Simulation summary

[rev-vdW-DF2] O1-CoO2 [P-3m1], sheet, 1 layer: electron work function = 7.9 eV
[PET-OMAD-S (machine-learned potential)] tantalum arsenide (Ta5As4) [I4/m]: heat of formation = -0.6 eV per atom
[PBEsol] Ge7C [P3m1], V_Ge^× (site 3 of 7), 32-atom cell: mean outward NN displacement Δr around the defect = -0.463 angstrom, maximum host-atom displacement Δr_max = 0.500 angstrom
[r2SCAN] Ga3P2As(11-20) surface [P3m1], 7.8 Å film: electron affinity (EA) = 4.1 eV
[MACE-MPA-0+D3(BJ) (machine-learned potential)] TlGaSeTe [R3m], sheet, 1 layer: cleaving energy = 0.4 J/m^2
[r2SCAN] cubic SrF2(110) surface [Fm-3m], 10.2 Å film: IP = 6.8 eV [measured: SrF2 (Fm-3m): ionisation energy = 10.96 eV (printed as work function, Fermi energy plus half the gap)]
[AM05] copper chromium oxide (CuCrO2) [C2/m]: calculated widest gap in the density of states around EF = 1.073 eV, calculated occupied-unoccupied gap = 1.073 eV [measured: CuCrO2 (R-3m): band gap = 3.2 eV]
[PBEsol] iron cobalt boride (FeCoB) [Fmmm]: net magnetization = 0.9 μB per atom
[PBEsol] Zn2SeTe [P3m1], Br substituting for Te, 1 in 9: lattice parameter a = 4.149 angstrom, length of lattice vector c = 6.775 angstrom, average bond length at the dopant site (4 nearest neighbors) = 2.700 angstrom, relative change in volume per atom = 0.553 %
[PBEsol] InCl [Cmcm]: calculated Eg^dir = 1.265 eV
[vdW-DF-cx] ruthenium nickel silicide (RuNiSi4), (101) thin film, about 13 Å thick ({111} on the underlying cubic axes), with Ge for the outermost Si: mean density of states in a window of roughly ±0.2 eV centred on EF = 0.299 states/eV per atom
[WC] α-cristobalite-like CO2 [P41212], (001) surface, 7.1 Å film: electron affinity (EA) = 3.7 eV